DFT results

Within WC, a sheet of Si3H (with F for the outermost H) is found to have an ionization potential of 6.57 eV.
Within PBE, a (110)-oriented surface of CsCl-type FeAl (6.1 Å film) is found to have an E_surf of 2.01 J/m².
Within GFN1-xTB (tight binding), Ge2Si4C (space group Cm) is found to have a density of states within about 0.4 eV of the Fermi energy of 0.095 states/eV per atom.
Neutral antisite Ni on the Al sublattice (Ni_{Al}) (next to 2 Co and 6 Ni) in CoNi2Al3 (space group P-3m1, No. 164) (36-atom cell, from the pure elements) was studied in r2SCAN (remark: doubtful: it includes the strain energy of another functional's geometry), where its formation enthalpy equals 0.31 eV.
Within PBE, a (110)-oriented surface of ordered Ta0.5Nb0.5C (space group P4/mmm, No. 123) (8.9 Å film) is found to have a computed bandgap energy of 0.00 eV.
Within PBE, the (010) surface of HfZrN (space group Cmmm) (15.4 Å film) is found to have an average nearest-neighbor distance of 2.233 angstrom, a separation of the film's two opposite outermost atomic planes of 14.35 angstrom and a shortest interatomic contact of 2.192 angstrom.
A (0001)-oriented surface of β-Si3N4 (space group P63/m, No. 176) (7.3 Å film) was studied in rev-vdW-DF2 (remark: doubtful: it includes the strain energy of another functional's geometry), where its E_surf equals 3.00 J/m². Experimentally, Si3N4 (phase not stated) has a mean surface energy of 1.8 J/m² (clean powder surface).
Within PBE, the (110) surface of marcasite-type RuP2 (space group Pnnm) (7.7 Å film) is found to have a vacuum work function of 4.80 eV.